First-principles data

monoclinic HfO<sub>2</sub>, (H<sub>i</sub> + N<sub>O</sub>) complex, at the O site with 3 Hf neighbors (average distance 2.08 Å), spin moment 1 μB in the +3 charge state and 0 μB in the +2 charge state, with the +2 charge state in a metastable structure
functional: r²SCAN
remark: one charge is never the lowest (negative U); it has rearranged away from the named sites; the pair isn't bound at some charges; from an extrapolated curve; such barriers missed their lab check, and real ones can be far lower
Marcus capture barrier (electron capture at charge +3): 0.72 eV

diamond cubic Si, Y<sub>i</sub> defect, spin magnetic moments of 0 and 1 μB in charge states +3 and +2, respectively
functional: HSE06
remark: such barriers missed their lab check, and real ones can be far lower
Marcus capture barrier (electron capture at charge +3): 2.46 eV
classical capture barrier from the configuration-coordinate curves (hole capture at charge +2): 0.11 eV
Marcus capture barrier (hole capture at charge +2): 0.13 eV